DFT results

N on O's site in amorphous In-Zn oxide (In:Zn = 1:1) (at an O site originally bonded to Zn at 1.86 Å, Zn at 1.88 Å, In at 2.07 Å) was studied in HSE06 (remark: a learned potential made the glass; not checked against measurements, and a related check on crystals missed; one site in one model), where its (+/−) thermodynamic transition level above the valence band edge equals 1.41 eV.